DFT results

When a t-ZrO2 (112) slab in vacuum (P42/nmc, 3 cation layers) (indexing cell: 3.6 × 3.6 × 5.2 Å, adsorbates: none, symmetry: constrained) is calculated with one-shot HSE06 on r2SCAN+rVV10 orbitals and geometries (remark: not checked against measurements; keeps its phase only while its symmetry is held; the k-mesh can miss a band edge), the electron affinity E_vac − EC (bulk EC, avg. of both faces) is 1.41 eV.
We ran r2SCAN+rVV10 on an unsupported 8-cation-layer HfO2 (011) slab cleaved from the monoclinic P21/c phase (pristine surfaces, 2D lattice optimized, areas of the initial as-cut cell) (remark: not checked against measurements; the k-mesh can miss a band edge) and found that its electron affinity E_vac − EC (bulk EC, avg. of both faces) is 1.89 eV.
When a t-Hf0.5Zr0.5O2 (101) slab in vacuum (P42/nmc, 3 cation layers) (indexed with a = 3.6 Å, b = 3.6 Å, c = 5.2 Å, alternating Hf/Zr layers, no adsorbates) is calculated with one-shot HSE06 on r2SCAN+rVV10 orbitals and geometries (remark: not checked against measurements; it may have no barrier to the lower form; only metastable; the k-mesh can miss a band edge), the E_vac − E_CBM(bulk) at the surface with the higher vacuum level is 2.35 eV and the bulk-based EA of the surface with the lower E_vac is 2.31 eV.
When a free-standing (101) film of 7 cation layers cut from rutile (P42/mnm) TiO2 (bare) is calculated with one-shot HSE06 on r2SCAN+rVV10 orbitals and geometries (remark: not checked against measurements; one-shot gaps come out too wide in this compound; the k-mesh can miss a band edge), the electron affinity referenced to the mean vacuum level of the two surfaces is 3.70 eV and the calculated electronic band gap (counting any surface states) is 3.93 eV.